Calculated properties

| compound | space group | case | functional | remark | density of states within about 0.4 eV of the Fermi level [states/eV per atom] |
|---|---|---|---|---|---|
| Y2CdGe2 | No. 127 | Sn-on-Ge substitution (SnGe), 1 in 12 | DFT-LDA | - | 0.332 |
| HfSeTe | No. 1 | - | rVV10 | doubtful: it relaxed to a cell whose proportions differ from the given one's by over 8% | 0.218 |
| Y3RhGe3 | No. 2 | As-on-Ge substitution (AsGe) (next to 1 Ge, 3 Rh and 5 Y), 1 in 12 | DFT (PBEsol) | - | 0.550 |
| PdAl2 | Fm-3m | Ca substituting for Pd, 7.69% Ca | DFT (r2SCAN) | - | 0.329 |